With GGA-PBEsol, we obtain for RbAgH₂Br₄ (I222) an incompressibility of 12 GPa.